First-principles data

gas-phase ligand-exchange reaction GeCl4 + Al(C2H5)3 → GeCl3CH2CH3 + Al(C2H5)2Cl
functional: transition-state theory with Eckart tunneling on r²SCAN-D4//ωB97X-D3(BJ)
remark: not checked against measurements
base-10 logarithm of the limiting high-pressure rate constant k_∞ in cm³ molecule⁻¹ s⁻¹ at 100 °C: -21.6
base-10 logarithm of the limiting high-pressure rate constant k_∞ in cm³ molecule⁻¹ s⁻¹ at 200 °C: -20.4
base-10 logarithm of the limiting high-pressure rate constant k_∞ in cm³ molecule⁻¹ s⁻¹ at 300 °C: -19.5
base-10 logarithm of the limiting high-pressure rate constant k_∞ in cm³ molecule⁻¹ s⁻¹ at 400 °C: -18.9